Within HSE06, an interstitial W atom in sapphire (Al2O3) (total magnetic moment 2 μB for q = +2 and 1 μB for q = +1) is found to have a (2+/+) defect level above the top of the valence band of 5.45 eV and a (2+/+) defect level below the bottom of the conduction band of 2.66 eV.